DFT results

Within r²SCAN, SrPd4Si2 (P42/mnm) is found to have a density of electronic states at ε_F of 0.52 per eV per atom.
Within r2SCAN+U, rhombohedral NiAuO2 (R-3m) is found to have a density of electronic states at ε_F of 0.55 per eV per atom.
Within r²SCAN, Ti3TaMn8 (P3m1) is found to have a density of electronic states at ε_F of 0.47 per eV per atom.
Within r²SCAN, Ca3Ag2Zn9 (Immm) is found to have a density of electronic states at ε_F of 0.36 per eV per atom.
Sr2PdSn8 (P4/mmm) was studied in r²SCAN, where its density of electronic states at ε_F equals 0.36 per eV per atom.
Within r²SCAN, Mg2Rh2In (Immm) is found to have a density of electronic states at ε_F of 0.30 per eV per atom.
tetragonal La2Ir4PdGe3 (P-4m2) was studied in r²SCAN, where its density of electronic states at ε_F equals 0.42 per eV per atom.
orthorhombic La2RuC4 (Ibam) was studied in r²SCAN, where its density of electronic states at ε_F equals 0.15 per eV per atom.
TaIrSi (Pnma) was studied in r²SCAN, where its density of electronic states at ε_F equals 0.17 per eV per atom.
orthorhombic BaPt5Si2 (Immm) was studied in r²SCAN, where its density of electronic states at ε_F equals 0.37 per eV per atom.
Mn3Al9Si (P63/mmc) was studied in r²SCAN, where its density of electronic states at ε_F equals 0.38 per eV per atom.
Within r²SCAN, orthorhombic TiMnAl2 (Cmcm) is found to have a density of electronic states at ε_F of 0.32 per eV per atom.
AgGa2Al9 (P4/mmm) was studied in r²SCAN, where its density of electronic states at ε_F equals 0.41 per eV per atom.
Within r²SCAN, TiPd9Zn2 (P4/mmm) is found to have a density of electronic states at ε_F of 0.84 per eV per atom.
monoclinic La3Ni2Si4 (C2/m) was studied in r²SCAN, where its density of electronic states at ε_F equals 0.58 per eV per atom.
Within r²SCAN, monoclinic VNi2PdPt (P21/m) is found to have a density of electronic states at ε_F of 0.71 per eV per atom.
Within r²SCAN, tetragonal Pd4Pt4Cu (I4/mmm) is found to have a density of electronic states at ε_F of 1.44 per eV per atom.
orthorhombic TiNbAuZn (Pmmm) was studied in r²SCAN, where its density of electronic states at ε_F equals 0.71 per eV per atom.
rhombohedral Ba2NiAu6Ge (R-3m) was studied in r²SCAN, where its density of electronic states at ε_F equals 0.38 per eV per atom.
Within r²SCAN, cubic Ta6RhSb (Pm-3) is found to have a density of electronic states at ε_F of 1.15 per eV per atom.
monoclinic BaCuSnAs2 (C2/m) was studied in r2SCAN+rVV10, where its density of electronic states at ε_F equals 0.43 per eV per atom.
tetragonal Co5Si2B (I4/mcm) was studied in r²SCAN, where its density of electronic states at ε_F equals 0.46 per eV per atom.
Within r²SCAN, monoclinic Sr2Au6ZnGe (C2/m) is found to have a density of electronic states at ε_F of 0.31 per eV per atom.
Within r2SCAN+rVV10, ikunolite (Bi4S3) (R-3m) is found to have a density of electronic states at ε_F of 0.12 per eV per atom.